DFT results

alpha-Al2O3, F substituting for O complexed with Zr substituting for Al, charge -1, spin 1/2, about C1 symmetry, nucleus: O with 4 Al at 1.88 to 1.98 Å, 3.3 Å from the atom with the most spin by HSE06 → site-projected net spin of p character (PAW sphere) 0.022 electrons
monoclinic Ga2O3, Fe substituting for Ga complexed with Mg substituting for Ga, charge -1, spin 5/2, on the Ga site with 6 O at a mean 2.00 Å and the Ga site with 6 O at a mean 2.00 Å, about C1 symmetry, nucleus: O with 1 Ga at 1.81 Å, 1 Fe at 1.89 Å and 1 Mg at 2.04 Å, 1.89 Å from the atom with the most spin by HSE06 → site-projected net spin of p character (PAW sphere) 0.147 electrons
m-HfO2, vanadium substituting for Hf, charge 0, spin 1/2, about C1 symmetry, nucleus: O with 1 V at 1.88 Å and 2 Hf at 2.10 to 2.17 Å, 1.88 Å from the atom with the most spin by HSE06 → site-projected net spin of p character (PAW sphere) -0.014 electrons
zircon-type HfO4Si, Ti substituting for Hf complexed with Y substituting for Hf, charge 0, spin 1/2, about C1 symmetry, nucleus: O with 1 Si at 1.67 Å, 1 Ti at 2.18 Å and 1 Y at 2.33 Å, with the most spin by HSE06 → site-projected net spin of p character (PAW sphere) 0.436 electrons
HfZrO4 (hafnium zirconium oxide) [Pc], Sr substituting for Hf complexed with W substituting for Hf, polar orthorhombic phase, Hf and Zr in alternate (001) planes, charge +1, spin 1/2, about C1 symmetry, nucleus: O with 1 Hf at 2.08 Å, 1 O at 2.08 Å, 1 Zr at 2.10 Å and 1 Sr at 2.32 Å, with the most spin by HSE06 (remark: this charge is never the stable one) → site-projected net spin of p character (PAW sphere) 0.512 electrons
tetragonal O4SiZr [I41/amd], F substituting for O complexed with P substituting for Si, charge -1, spin 1/2, about C1 symmetry, nucleus: O with 1 P at 1.65 Å and 2 Zr at 2.18 to 2.24 Å, 4.21 Å from the atom with the most spin by HSE06 (remark: this charge is never the stable one) → site-projected net spin of p character (PAW sphere) 0.008 electrons
wurtzite AlN [P63mc], Be substituting for Al, charge 0, spin 1/2, about C3v symmetry, nucleus: N with 1 Be at 1.72 Å and 3 Al at 1.89 to 1.91 Å, 3.23 Å from the atom with the most spin, mean of 3 alike by HSE06 → site-projected net spin of p character (PAW sphere) 0.018 electrons
hexagonal La2O3 [P-3m1], Al on La's site next to Zr on La's site, charge 0, spin 1/2, about Cs symmetry, nucleus: O with 1 Al at 1.84 Å, 1 Zr at 2.20 Å and 2 La at 2.49 Å, 2.2 Å from the atom with the most spin by HSE06 (remark: this charge is never the stable one) → site-projected net spin of p character (PAW sphere) 0.002 electrons
monoclinic O2Zr [P21/c], Y substituting for Zr, charge 0, spin 1/2, about C1 symmetry, nucleus: O with 3 Zr at 2.05 to 2.16 Å, 2.7 Å from the atom with the most spin by HSE06 (remark: a lower, rearranged state exists) → site-projected net spin of p character (PAW sphere) 0.022 electrons
cubic MgO (magnesium oxide) [Fm-3m], Na substituting for Mg complexed with Na substituting for Mg, charge 0, spin 1, about D2h symmetry, nucleus: O with 6 Mg at 2.11 to 2.20 Å, 2.65 Å from the atom with the most spin, mean of 2 alike by HSE06 (remark: HSE06, which gave the structure, may spread the hole too far) → site-projected net spin of p character (PAW sphere) 0.190 electrons
alpha-quartz GeO2 [P3121], Y substituting for Ge, charge +2, spin 3/2, about C1 symmetry, nucleus: O with 1 Ge at 1.79 Å, with the most spin by HSE06 (remark: a lower, rearranged state exists; a state with opposed spins is lower; the ground state is unsure) → site-projected net spin of p character (PAW sphere) 0.778 electrons
anatase TiO2 [I41/amd], Y on Ti's site next to Y on Ti's site, charge -1, spin 1/2, about C1 symmetry, nucleus: Ti with 6 O at 1.80 to 2.25 Å, 2.25 Å from the atom with the most spin by HSE06 → site-projected net spin of p character (PAW sphere) -0.002 electrons, d-orbital spin population in the atom's PAW sphere -0.009 electrons
bixbyite O3Y2, Al substituting for Y complexed with H at an interstitial site, charge 0, spin 1/2, on the Y site with 6 O at a mean 2.28 Å, about C1 symmetry, nucleus: O with 4 Y at 2.23 to 2.31 Å and 1 H at 2.49 Å, 2.49 Å from the atom with the most spin by HSE06 (remark: this charge is never the stable one) → site-projected net spin of p character (PAW sphere) 0.029 electrons
Si2N2O [Cmc21], B on Si's site next to B on Si's site, charge -1, spin 1/2, about C1 symmetry, nucleus: N with 2 B at 1.68 to 1.69 Å and 1 Si at 1.79 Å, with the most spin by HSE06 → site-projected net spin of p character (PAW sphere) 0.556 electrons
wurtzite GaN [P63mc], Mn on Ga's site next to interstitial H, charge 0, spin 5/2, about C3v symmetry, nucleus: N with 4 Ga at 1.99 to 2.00 Å and 1 Mn at 2.46 Å, 2.46 Å from the atom with the most spin by HSE06 → site-projected net spin of p character (PAW sphere) 0.037 electrons
4H-CSi, Mg substituting for Si complexed with O at an interstitial site, 4H polytype, charge -1, spin 1/2, on the quasi-cubic site of Si, about Cs symmetry, nucleus: O with 1 C at 1.35 Å, 1 Si at 1.63 Å and 1 Mg at 1.94 Å, part of the defect, 1.35 Å from the atom with the most spin by HSE06 → site-projected net spin of p character (PAW sphere) 0.064 electrons
α-quartz SiO2 [P3221], S on O's site next to a vacancy of O, charge -1, spin 1/2, about C1 symmetry, nucleus: O with 2 Si at 1.58 to 1.68 Å, 3.8 Å from the atom with the most spin by HSE06 (remark: a lower, rearranged state exists) → site-projected net spin of p character (PAW sphere) 0.033 electrons
β-N4Si3 [P63/m], Hf substituting for Si complexed with a N vacancy, charge -2, spin 1/2, on the N site with 3 Si at a mean 1.74 Å, about Cs symmetry, nucleus: N with 3 Si at 1.71 to 1.82 Å, 3.84 Å from the atom with the most spin, mean of 2 alike by HSE06 → site-projected net spin of p character (PAW sphere) 0.009 electrons
C [Fd-3m], B on C's site next to N on C's site, charge -1, spin 1/2, about Cs symmetry, nucleus: N with 2 C at 1.45 Å and 1 B at 1.52 Å, part of the defect, 2.0 Å from the atom with the most spin by HSE06 → site-projected net spin of p character (PAW sphere) 0.149 electrons
bixbyite In2O3 [Ia-3], Al on In's site next to Mg on In's site, charge 0, spin 1/2, on the In site with 6 O at a mean 2.18 Å and the In site with 6 O at a mean 2.19 Å, about C1 symmetry, nucleus: O with 1 Al at 1.97 Å and 2 In at 2.26 to 2.35 Å, with the most spin by HSE06 (remark: a lower, rearranged state exists) → site-projected net spin of p character (PAW sphere) 0.633 electrons
rutile O2Sn, Sc substituting for Sn, charge 0, spin 1/2, about Cs symmetry, nucleus: O with 2 Sn at 2.16 to 2.18 Å and 1 Sc at 2.26 Å, with the most spin by HSE06 → site-projected net spin of p character (PAW sphere) 0.702 electrons